Calculated properties

When rubidium tellurite in P321 ((0001) plane strained biaxially by +1.5%) is calculated with HISS, the calculated direct band gap is 5.519 eV, the strain energy Es is 1.802 meV atom⁻¹ and the mean biaxial stress (tension positive) is 0.819 GPa.

When BiGaF₆ in R-3 ((11-20) plane strained biaxially by +1%) is calculated with PBE0+SOC, the calculated direct band gap is 6.735 eV.

We ran DD-RSH-CAM on 4H-silicon carbide in P6₃mc ((0001) plane strained biaxially by -1.2%) and found that its calculated direct band gap is 4.609 eV. In the lab, unstrained SiC (3C, F-43m) shows a smallest direct gap of 6.0 eV (298 K).

When MgHgS2 in Pmc21 is calculated with GW (G₀W₀@r²SCAN), the calculated direct band gap is 2.419 eV.